Task: estimate the DD-RSH-CAM result for Sn replacing Cd (Sn$_{\mathrm{Cd}}$) in zincblende CdTe.
Answer: shortest Sn–Te separation, defect charge +2 2.78 Å, magnitude of the Sn displacement from its lattice site for defect charge +2 0.01 Å, shortest Sn–Te separation, defect charge +1 2.87 Å and magnitude of the Sn displacement from its lattice site for defect charge +1 0.03 Å